DFT results

r2SCAN with semicore states gives the 36 In atoms in a-InGaZnO (In:Ga:Zn = 3:2:1) (defect-free, quenched sample 6) (remark: such values missed their lab check, which had only other elements; a learned potential made the glass) an avg. ¹¹⁵In QCC magnitude (C_Q, all sites) of 206 MHz, a mean absolute ¹¹⁵In quadrupolar coupling constant C_Q over the 19 sites coordinated by 5 O atoms of 200 MHz and a mean absolute ¹¹⁵In quadrupolar coupling constant C_Q over the 16 sites coordinated by 6 O atoms of 213 MHz.